| crystal | system | method | remark | result |
|---|---|---|---|---|
| Co(0001) (clean surface) | surface Co atom (bonded to 9 Co, and to Cl of the adsorbate; 0.1 Å above the adsorbate-free surface's top heavy atom; one of 4 alike) beside intact adsorbed MoOCl4, surface coverage 1.19 nm⁻² | PBEsol ΔSCF on r2SCAN+rVV10 geometries | its lab check passed, but had no case like this; at best metastable, as a reacted form is lower; about the mean of a spin-split line | core-level Co 2p3/2 binding-energy shift (relative to the substrate's own line) -0.22 eV |
| bare monoclinic HfO2(-111) | Co atom (bonded to 7 C, and to Hf of the surface) of intact adsorbed CoCp(CO)2, coverage 0.76 per nm² | HSE06 ΔSCF on r2SCAN+rVV10 geometries | not checked against measurements; less sure for a transition metal in a compound | core-level Co 2p3/2 binding-energy shift (relative to Co bonded to 7 C in gaseous CoCp(CO)2) -1.11 eV |
| Mo(110) (clean surface) | Co atom (bonded to 5 C, and to 4 Mo of the surface) of intact adsorbed CoCp2, surface coverage 0.89 nm⁻² | PBEsol ΔSCF on r2SCAN+rVV10 geometries | not checked against measurements; partly dissociated, with a bond stretched by over 18%; less sure for a transition metal in a compound | core-level Co 2p3/2 binding-energy shift (relative to Co bonded to 7 C in gaseous CoCp(CO)2, after adding the adsorbate-free surface's work function) -3.01 eV |
| bare Al(111) | Co atom (in C5H5Co; bonded to 5 C, and to 4 Al of the surface) of the adsorbed product of the step Co(C5H5)(CO)* → Co(C5H5)* + CO* (earlier: CoCp(CO)2 dissociates at its bond to CO), coverage 0.91 per nm² | RPBE ΔSCF on r2SCAN+rVV10 geometries | not checked against measurements; the product may have lower forms; less sure for a transition metal in a compound | core-level Co 2p3/2 binding-energy shift (relative to Co bonded to 7 C in gaseous CoCp(CO)2, after adding the adsorbate-free surface's work function) -3.82 eV |